Calculated properties

Ta on the Zr site adjacent to Y on the Zr site in m-zirconium dioxide (charge-state-specific ground-state geometry) was studied in DD-r²SCAN (remark: not checked against measurements), where its charge-state +1 relaxation volume, Fermi level pinned to the valence band edge equals 2.0 Å^3 and its relaxation volume ΔV_rel of the +1 charge state, Fermi energy at the conduction band edge equals 2.3 Å^3. Within HSE06, Os on C's site in C in Fd-3m (charge +1, spin 1/2, about D2d symmetry, nucleus: Os with 12 C at 1.83 to 2.59 Å, part of the defect and with the most spin) (remark: transition-metal guests' couplings missed their lab check; much of the isotropic part may be the PAW potential's error; the PAW potential made test molecules' isotropic parts too large; the orbital term is left out, and may be large; the isotropic part lacks core polarization; in a test radical the isotropic part was over 25% off the all-electron value) is found to have a smallest-magnitude principal value of the ¹⁸⁹Os hyperfine tensor of -4.57 MHz, an osmium-189 hyperfine tensor eigenvalue with the second-largest absolute value of -232 MHz and a principal ¹⁸⁹Os hyperfine coupling constant of largest magnitude of -232 MHz. Within r²SCAN ΔSCF on r²SCAN+rVV10 geometries, a surface N atom (bonded to 5 Ta, and to Mo of the adsorbate; 0.6 Å below the adsorbate-free surface's top heavy atom) beside the adsorbed product of the step MoO2Cl2 → MoO2Cl* + Cl* on clean, distorted cubic TaN(100) surface (adsorbed at a surface density of 0.65 × 10¹⁴ per cm²) (remark: its lab check passed, but had no case like this; the thin slab distorts; the surface is metastable, as it has a lower form; the program warned about the relaxation's electronic state; the slab is probably too thin, so it may be 0.4 eV off; the product may have lower forms) is found to have an EB(N 1s) (EF = 0, calibrated to one experimental line) of 397.48 eV, a XPS chemical shift of N 1s from the substrate component of -0.94 eV, an initial-state contribution to the N 1s core-level shift relative to the substrate peak of -0.90 eV and a final-state (screening) contribution to the N 1s binding energy shift from the substrate line of -0.04 eV. gaseous SiClBr3 (name: tribromochlorosilane) was studied in binary-encounter-Bethe (BEB) theory on G0W0 levels//ωB97X-D3(BJ) (remark: not checked against measurements), where its rate coefficient for ionization by electron impact (Maxwell–Boltzmann distribution, k_BT_e = 2 eV) equals 4.2e-16 m³/s, its rate coefficient for ionization by electron impact (Maxwell–Boltzmann distribution, k_BT_e = 3 eV) equals 3.9e-15 m³/s, its rate coefficient for ionization by electron impact (Maxwell–Boltzmann distribution, k_BT_e = 5 eV) equals 2.7e-14 m³/s and its rate coefficient for ionization by electron impact (Maxwell–Boltzmann distribution, k_BT_e = 10 eV) equals 1.4e-13 m³/s. Within HSE06, Sc on the Mg site adjacent to a missing Mg atom in magnesia (most stable configuration on the diffusion path) (remark: not checked against measurements) is found to have a charge-state -1 relaxation volume, Fermi level pinned to the valence band edge of 5.6 Å^3 and a relaxation volume ΔV_rel of the -1 charge state, Fermi energy at the conduction band edge of -4.8 Å^3. The band of the antisymmetric Mo-Cl stretch of Cl bonded to Mo (one mode per cell) at the reacting site after the step N-MoCl4* + NH3 → N-MoCl3(NH2)* + HCl (earlier: MoCl5 binds at N-H and loses Cl as HCl; one surface proton had also moved) on β-Si3N4(0001) (NH2: 6.0 nm⁻², NH: 6.0 nm⁻²) (slab model with a cell area of 1.5 nm²) was studied in rev-vdW-DF2 (remark: not checked against measurements; the product may have lower forms; less sure, as it couples to atoms that were held), where its out-of-plane IR intensity per cell equals 0.6 km/mol. Within rev-vdW-DF2, an ordered monolayer of the thiol C18H38S (R-SH → RS* + H*, R = octadecyl, H* on a surface anion) on bare tetragonal SrTiO3(001), TiO2-ended (3.3 molecules per square nanometre, with 1 in the computational cell) (remark: not checked against measurements) is found to have a per-molecule reaction energy ΔEr (from the uncoated surface and gaseous reactant, ΔEr < 0 favorable) of -2.50 eV and a reaction energy per unit area relative to the uncoated surface and gas-phase molecules (negative = favorable) of -8.3 eV/nm². C on the O site adjacent to In on the Hf site in monoclinic hafnia in P21/c, #14 (charge 0, spin 1/2, on the O site with 3 Hf at a mean 2.08 Å, about C1 symmetry, nucleus: O with 4 Hf at 2.12 to 2.26 Å, 2.64 Å from the atom with the most spin) was studied in r²SCAN on HSE06 geometries, where its CQ(¹⁷O) equals -0.81 MHz and its spin-up minus spin-down electron count in the atom's Voronoi cell equals 0.023 electrons. Within r²SCAN ΔSCF on HSE06 geometries, an O atom (bonded to 3 Al at 1.77 to 1.98 Å; 2.1 Å from the defect's centre; 4.7 Å into the amorphous Al2O3 from the interface) at an O vacancy (charge +2; 4.3 Å into the amorphous Al2O3 from the interface) in a stack of amorphous Al2O3 film on amorphous InGaZnO4 (remark: atoms' shifts narrowly missed their lab check; one small model of the interface; includes a wider rearrangement of the stack) is found to have an O 1s core-level shift (CLS) referenced to the same atom in the defect-free cell of 1.34 eV. Be on the Ga site adjacent to Ca on the Ga site in gallium(III) nitride (charge -1, spin 1/2, about C1 symmetry, nucleus: N with 1 Be at 1.79 Å and 3 Ga at 1.94 to 1.95 Å, 2.65 Å from the atom with the most spin) was studied in HSE06, where its Np↑ − Np↓ in the atom's PAW sphere equals 0.065 electrons. Within r²SCAN + one-dimensional multiphonon theory with HSE06 coupling, Cl on the Te site in zinc telluride (total magnetic moment 1 μB for q = 0 and 0 μB for q = -1) (remark: one charge is never the lowest (negative U); one vibration describes it poorly; such values missed their lab check badly, and real capture can be far faster) is found to have an electron trapping cross-section at 300 K, direct multiphonon mechanism, trap charge 0 before capture of 4.7e-17 cm². Within r²SCAN-D4/SMD//B3LYP-D4, the aqueous cleavage of the Si-Cl bond of Si(SiH3)3-Cl (a cluster model of silicon after a halogen's etch) by acid hydrolysis with H3O⁺ (4 further explicit waters, etchant at 1 mol/L, associative path) (remark: this method missed its lab check; probably too high, as the hydronium must stay beside the bond) is found to have a Gibbs free energy barrier at 25 °C (largest rise from the reactants or any preceding minimum) of 49.4 kJ mol⁻¹ and a common logarithm of the transition-state theory (TST) rate per bond per second in 1 molar etchant at 25 °C of 4.1. BF3 adsorbed on Ir(100) was studied in r²SCAN+rVV10//rev-vdW-DF2 (remark: the same calculation in rev-vdW-DF2 missed its lab check on binding energies), where its adsorption Gibbs free energy ΔG_ads(T, p) at T = 200 °C and p = 10 Pa, harmonic approximation equals 0.72 eV, its adsorption Gibbs free energy ΔG_ads(T, p) at T = 300 °C and p = 10 Pa, harmonic approximation equals 0.92 eV and its adsorption Gibbs free energy ΔG_ads(T, p) at T = 400 °C and p = 10 Pa, harmonic approximation equals 1.12 eV. Within r2SCAN, a Zn atom (neighbours O at 1.92, 1.96, 2.05 and 2.08 Å; nearest metal Ga at 2.82 Å; 5.16 Å from the defect) at an O vacancy (charge +1; the missing O was bonded to 2 Ga and 1 Zn; nearest metals Ga at 1.9 Å, Zn at 2.2 Å, Ga at 2.7 Å, Ga at 3.1 Å and Ga at 3.3 Å) in amorphous Ga-Zn oxide (Ga:Zn = 2:1) (remark: a learned potential made the glass; this form is never the stable one in HSE06) is found to have a s-projected atomic spin population (PAW sphere) of 0.004 electrons, a np↑ − np↓ within the atomic PAW sphere of 0.003 electrons and a net spin of d character in the atom's projector augmented-wave sphere of 0.002 electrons. the gas-phase proton-transfer reaction SiCl3CH3 + HCl → SiCl4 + CH4 was studied in ωB97X-D3(BJ), where its molar reaction entropy ΔrS at T = 298 K and p = 1 bar equals -18.0 J/(mol K) and its ZPE contribution to the enthalpy of reaction equals 6.9 kJ mol⁻¹. Within r²SCAN+rVV10, the band of the antisymmetric C-H stretch of CH3 bonded to Ga (2 modes per cell) at the reacting site after the step GaMe3 → GaMe2* + Me* on clean Mo(110) surface (slab model with a cell area of 1.1 nm²) (remark: the product may have lower forms) is found to have a bond length averaged over the stretching bonds of 1.092 Å and a k∥ (Cartesian, interatomic, along the bond) of 30.7 eV/Å². Within PBEsol with a finer k-mesh on r²SCAN+rVV10 geometries, a hexagonal wurtzite Al0.67Sc0.33N(0001) slab between the Ti-terminated (111) surfaces of two TiN electrodes shorted together (8 cation planes thick, ordered alloy with zigzag chains of the rarer cation, rock-salt TiN strained to fit the film, abrupt single-domain model, with Ta in place of the metal of the electrode's first plane at its top interface, at the top electrode) (remark: the same calculation in r2SCAN+rVV10 missed its lab check; the electrode is strained by up to 5.6%; an electrode reconstructed; includes any change in the interface's bonding) is found to have a switching-induced shift of the electron injection barrier (P away from minus toward the electrode) of -0.79 eV. An O atom (neighbours In at 2.05 Å (which has 4 O), In at 2.06 Å (5 O), In at 2.15 Å (6 O); 3.3 Å from the defect) at an O vacancy (charge +2; the missing O was bonded to 4 In; nearest metals In at 2.3 Å, In at 2.5 Å, In at 2.7 Å, In at 2.8 Å and Zn at 3.1 Å) in a-InZnO (In:Zn = 1:1) (convolved with a 1 eV broadening function, energies calibrated on the observed peak of ZnO) was studied in LAK with a full core hole on r²SCAN geometries (remark: not checked against measurements; a learned potential made the glass; includes a lasting rearrangement of the glass), where its O K-edge absorption cross section at the 1st of 4 peaks equals 0.83 Mb, its X-ray absorption cross-section σ at the 2nd of 4 O K-edge peaks equals 0.64 Mb, its photoabsorption cross-section σ at the 3rd of 4 O K-edge peaks equals 0.69 Mb and its O K-edge XAS peak cross-section (peak 4 of 4) equals 0.36 Mb. S interstitial migration in rhodium silicide in Pnma, #62 (kick-out path with S replacing Si, parallel to [100], the direction of lowest diffusivity) was studied in PBEsol + harmonic transition-state theory on rescaled r²SCAN geometries and vibrations (remark: not checked against measurements; most of the impurity would be trapped at vacancies, so a measured diffusivity would be lower), where its log₁₀[D(100 °C)/(m² s⁻¹)] equals -21.8, its log₁₀[D(400 °C)/(m² s⁻¹)] equals -14.9, its log₁₀[D(800 °C)/(m² s⁻¹)] equals -11.8, its diffusion Ea (local Arrhenius slope, 400 °C) equals 1.13 eV and its log10 D0 (D0 in m²/s, T = 400 °C) equals -6.5. An O atom (of a hydroxyl; neighbours Zn at 2.06 Å (which has 4 O), In at 2.23 Å (6 O), In at 2.31 Å (6 O); H at 0.980 Å; 0.98 Å from the defect) at interstitial H (charge +1; as a hydroxyl; nearest metals In at 2.6 Å, Zn at 2.6 Å, In at 2.7 Å, In at 3.1 Å and In at 3.2 Å) in a-InZnO (In:Zn = 2:1) was studied in r²SCAN with half a core hole (remark: such values missed their lab check; a learned potential made the glass; includes a lasting rearrangement of the glass), where its O K-edge absorption onset shift relative to the same atom without the defect equals 1.95 eV and its shift in the center of gravity of the O K-edge absorption relative to the same atom without the defect equals 1.60 eV. A surface Ga atom (bonded to 3 As, and to Cl of the adsorbate; 0.2 Å below the adsorbate-free surface's top heavy atom) beside reacted Cl2 (split into Cl (on As) and Cl (on Ga)) on bare GaAs(110) (coverage 0.74 per nm²) was studied in r²SCAN+rVV10 (remark: other products may be lower), where its d_min(Ga–As) equals 2.42 Å, its largest bond length d(Ga–As) equals 2.56 Å and its distance from surface Ga to the bonded Cl atom of the adsorbate equals 2.18 Å. Within RPBE//rev-vdW-DF2, the reaction Al(CH3CH(CH2)CH3)(iPr-amd)* → Al(CH3CH(CH2)CH3)* + iPr-amd* on Al-terminated Ni2Al3(10-11) (iPr-amd: N,N'-diisopropylacetamidinate) (remark: this method puts whole depositions too far uphill) is found to have a reaction energy at infinite separation of the adsorbed species of -0.84 eV. An O atom (bonded to 1 Ga and 3 Zn; 3.48 Å from the defect) at an O vacancy (charge +2; the missing O was bonded to 2 Ga and 1 Zn; nearest metals Zn at 2.1 Å, Ga at 2.1 Å, Ga at 2.5 Å, Ga at 3.1 Å and Ga at 3.7 Å) in a-GaZnO (Ga:Zn = 1:1) was studied in r2SCAN (remark: such values missed their lab check; a learned potential made the glass; includes a lasting rearrangement of the glass), where its C_Q(¹⁷O) equals -3.10 MHz and its ηQ equals 0.75. Within PBEsol, the band of the O-H stretch of hydrogen-bonded OH bonded to Si (the lower in wavenumber of 2 such; one mode per cell) at the reacting site after the step Sn-O-H* + HfCl4 → Sn-O-HfCl3* + HCl (earlier: SnCl4 binds at O-H and loses Cl as HCl, then H2O replaces the grafted group's Cl with OH, releasing HCl (three times)) on OH-terminated α-cristobalite SiO2(101) with 4.9 single Si-OH groups per nm² (slab model with a cell area of 1.6 nm²) (remark: not checked against measurements; the product may have lower forms; rough, from few k-points) is found to have an infrared intensity per cell, sum of the two in-plane polarizations of 1200 km/mol. Within r²SCAN+rVV10, a free-standing Hf0.5Zr0.5O2 slab (parent phase: polar orthorhombic Pca21, orientation: (001), cation layers: 3) (polarization along c, alternating Hf and Zr planes, 1×2 supercell, 1 O²⁻ moved from the negative to the positive surface per 53 Å² cell) (remark: not checked against measurements; it may have no barrier to the lower form; only metastable) is found to have an average Bader charge per cation in cation layer 1 from the P+ surface of 2.57 e, an average Bader charge per cation in cation layer 2 from the P+ surface of 2.65 e and an average Bader charge per cation in cation layer 3 from the P+ surface of 2.58 e. Ir on the C site in 4H-silicon carbide (4H phase, Ir displaced from the quasi-cubic C site on relaxation, -1 charge state, 1×10²⁰ defects per cm³, without phonon-electron scattering, isotropic average) was studied in PBEsol (partly with r²SCAN force constants) + T-matrix and Boltzmann transport (remark: the same calculation in r2SCAN missed its lab check on dopants that give free carriers; from a small supercell, whose images affect the defect strongly), where its lattice thermal conductivity at 300 K with defect scattering from the mass difference only equals 125 W/mK. Within RPBE on rescaled rev-vdW-DF2 geometries, penetration of atomic fluorine into the silicon-terminated (111) surface of NiSi2 (weakest-bound atom of a 9.8 atoms/nm² F adlayer (5 per supercell), from its preferred adsorption site to its preferred subsurface site in the top 2.58 Å, others still adsorbed) (remark: not checked against measurements; metastable, as a structure with another adatom moved lies lower; a lower minimum on the outer side makes the barrier from there higher; the saddle leads to a state with another adatom moved) is found to have an overall ΔE‡ (no ZPE correction) of 2.29 eV. Within DD-RSH-CAM, Mo on Zn's site in MgZn3Se4 in P-43m (an ordered alloy) is found to have a closest molybdenum–selenium distance, charge state +2 of 2.44 Å, an off-centre displacement of the Mo atom at charge +2 of 0.01 Å, a closest molybdenum–selenium distance, charge state +1 of 2.50 Å, an off-centre displacement of the Mo atom at charge +1 of 0.05 Å, a closest molybdenum–selenium distance, charge state 0 of 2.56 Å and an off-centre displacement of the Mo atom at charge 0 of 0.17 Å. Within DD-PBE0 on HSE06 geometries, Ga on the Al site adjacent to a missing Al atom in aluminum nitride (charge -1, spin 1, about C1 symmetry, nucleus: Ga with 4 N at 1.91 to 1.95 Å, part of the defect, 3.78 Å from the atom with the most spin) (remark: the isotropic part lacks core polarization) is found to have a ⁶⁹Ga isotropic hyperfine coupling of -44.8 MHz and an anisotropic part (A∥ − a_iso)/2 of the ⁶⁹Ga hyperfine interaction of 1.69 MHz. An O atom (bonded to 2 In and 1 Ga; 3.45 Å from the defect) at an O vacancy (charge 0; the missing O was bonded to 1 In and 2 Ga; nearest metals Ga at 1.6 Å, In at 1.7 Å, Ga at 2.2 Å, Zn at 2.9 Å and In at 3.1 Å) in amorphous InGaZnO_x (In/Ga/Zn molar ratio 2/3/1) was studied in LAK on r²SCAN geometries (remark: such values missed their lab check; a learned potential made the glass), where its C_Q(¹⁷O) equals 5.42 MHz. Within PBEsol ΔSCF on r²SCAN+rVV10 geometries, an O atom (in C9H21O3Ti; bonded to C and Ti, and to In of the surface; one of 2 alike) of the adsorbed product of the step O-H* + Ti(OiPr)4 → O-Ti(OiPr)3* + iPrOH on hydroxylated bixbyite In2O3(111), with 3.4 bridging OH per nm² (coverage 0.56 per nm²) (remark: not checked against measurements; the product may have lower forms) is found to have an O 1s XPS binding-energy shift w.r.t. O bonded to C and Ti in gas-phase Ti[OCH(CH3)2]4 of -0.55 eV. The etch step (*Ge)2(*GeBr)GeBr + Br(g) → Ge-Br-Ge, with the radical bridging the two atoms whose bond has parted (Br• breaking the Ge-Ge dimer bond) on (2×1)-reconstructed Ge(100) carrying one Br on every dimer atom (in-plane supercell area: 1.28 nm2) was studied in HSE06-D3(BJ)//r²SCAN+rVV10 (remark: not checked against measurements; without the halogen atom's spin-orbit coupling), where its product energy with respect to the separated reactants equals -0.88 eV.